Simulation summary

With TM, we obtain for ScAlN2 (C2/m, monoclinic) (uniaxially strained by +2% along [100]) a mean atomic volume of 10.1 Å3/atom.